Compound	Case	Theory	Remark	Change on doping in the vacuum-level step (polarization's positive face minus polarization's negative face) [eV]
unsupported 6-cation-layer (001) slab cleaved from ferroelectric o-Hf0.5Zr0.5O2 (Pca21)	polar axis c, Hf and Zr in alternating planes, 1×2 cell, with 2 OH⁻ on the positive face and 2 H⁺ on the negative face, doped with 1 Ba for Hf and 1 O vacancy per 53 Å² cell, dopants in the outermost cation layer at the positive face	PBEsol on r²SCAN+rVV10 geometries	not checked against measurements; includes a lasting rearrangement of the host; sensitive to the arrangement of H	0.20